First-principles data

1. Os (osmium) in P63/mmc, Ga impurity: r2SCAN (remark: this method missed its lab check on differences between solutes) equilibrium activation enthalpy of vacancy-assisted diffusion, with its most stable site as the zero of energy 5.79 eV
2. Nb in Im-3m, dissolved Y: r2SCAN (remark: this method missed its lab check on differences between solutes) equilibrium activation enthalpy of vacancy-assisted diffusion, with its most stable site as the zero of energy 2.74 eV